Computed values

Task: estimate the vdW-DF-cx result for a 2D form of GaTe.
Answer: conduction band minimum below the vacuum level 3.67 eV

Q: What does MACE-MPA-0 (machine-learned potential) give for CsSnI2Br [#74] (Imma order)?
A: The volume per atom is 46.6 A^3/atom.

Task: estimate the PBE result for Pt3Fe [Pm-3m] (on the lattice of Ni3Fe) (remark: doubtful).
Answer: avg. Fermi velocity vF 3.736 10⁵ m/s and spin polarisation in the vicinity of the Fermi level -30.88 %

Q: What does PBE0 give for Pb2ZrTiO6 [#25] (+1.5% biaxial strain in the (010) plane)?
A: The computed energy band gap is 4.08 eV.

Task: estimate the PBEsol result for CdGa2O4 [R3m].
Answer: lowest Γ-point phonon frequency excluding acoustic modes (imaginary reported as negative) 26.83 cm⁻¹

Q: What does r2SCAN give for MoRe [#166] (remark: doubtful: it includes the strain energy of another functional's geometry)?
A: The total-energy difference E − E_Cmm2 is 139.0 meV atom⁻¹.

Q: What does MACE-MPA-0 (machine-learned potential) give for ordered PbS0.6Te0.4 [#166]?
A: The volume per atom is 30.4 A^3/atom.

Task: estimate the r2SCAN result for SiS2 [P63/mmc].
Answer: N(E) within ~0.2 eV of EF 0.086 states/eV per atom

Task: estimate the LDA result for PbSe [#63].
Answer: formation energy per atom -0.49 eV per atom
Measurements on PbSe (Fm-3m) find a formation enthalpy of -102.93 kJ/mol.

Task: estimate the PBE result for Li2P2Te3S3 [#8].
Answer: average electron effective mass 0.73 m0

Task: estimate the PBEsol result for GeSb2SeTe3 [#160] (+2.4% uniaxial strain along [0001]).
Answer: unit-cell edge length a 4.154 angstrom, c-axis length 39.34 angstrom, ρ 6.590 g/cm3, average nearest-neighbour interatomic distance 2.917 angstrom, min. Sb–1NN distance 2.829 angstrom and longest Sb–X distance (X = first-shell neighbor) 3.130 angstrom

Q: What does PBEsol give for Cd6Se5Te [R3]?
A: The directionally averaged hole effective mass (harmonic mean) is 0.163 m0.